Calculated properties

At the r²SCAN level, Y3Cu2Ga9(001) [Immm, orthorhombic] shows a work function of 3.87 eV.
At the r²SCAN level, Ta2NiGe(11-2) [P21/m, monoclinic] (no spin) shows a work function of 4.54 eV.
According to r²SCAN, BaAg2(11-22) [P6/mmm, hexagonal] has a work function of 2.64 eV.
At the PBEsol level, MgHg2(211) [I4/mmm, tetragonal] shows a work function of 4.10 eV.
At the r²SCAN+rVV10 level, CrTiN2(11-26) [R-3m, rhombohedral] shows a work function of 4.03 eV.
According to r²SCAN+rVV10, the (331) surface of Hf2TcPd [Fm-3m] has a work function of 4.10 eV.
At the r²SCAN+rVV10 level, Bi2SbTe(01-15) [R-3m, rhombohedral] shows a work function of 4.40 eV.
At the r²SCAN level, La2PdAl4Ge2(001) [I4/mmm, tetragonal] shows a work function of 2.03 eV.